Computed values

| Compound | System | Theory | Remark | Result |
|---|---|---|---|---|
| m-HfO2 | substitutional aluminum impurity at the hafnium site complexed with a substitutional lanthanum impurity at the hafnium site (Al_Hf–La_Hf) | HSE06 | the host may rearrange around Al_Hf–La_Hf(+1); a lower state of Al_Hf–La_Hf(+1) may be missing; the host may rearrange around Al_Hf(+1) | pair binding energy (energy released on pairing) for Al_Hf[+1] + La_Hf[0] → (Al_Hf–La_Hf)[+1] 1.90 eV |
| m-ZrO2 | substitutional fluorine impurity at the oxygen site complexed with a substitutional nitrogen impurity at the oxygen site (F_O–N_O) | HSE06 | - | pair binding energy (energy released on pairing) for E_F at midgap 0.31 eV; pair binding energy (energy released on pairing) for E_F at the CBM 0.19 eV; pair binding energy (energy released on pairing) for neutral defects 3.86 eV |